Calculated properties

* TiCuSi [Pnma]: r²SCAN Im ε_inter at ħω = 3 eV 13, Im ε_inter at ħω = 5 eV 11
* Tl4V2O7 [P-3m1]: r²SCAN electron effective mass in the ab plane 1.3 m0, electron effective mass along c 8.9 m0
* K8PbTe6 [I-42m]: r2SCAN+rVV10 L* 49, colour parameter a* 5, CIE b* -8, CIELAB chroma C* 9
* La6RhIr2Pt [R3]: r²SCAN rigidity modulus 18.5 GPa, E 49.4 GPa, Poisson's ratio 0.33, density 8.28 g/cc, modulus of hydrostatic compression 49.1 GPa, AU 0.13